DFT results

When SnZrSr2O6 (Pm) is calculated with DFT (PBEsol), the atomic volume is 18.2 Å³ per atom.
When Cd6ZnSe7 (R3m) is calculated with DFT (PBEsol), the atomic volume is 27.3 Å³ per atom.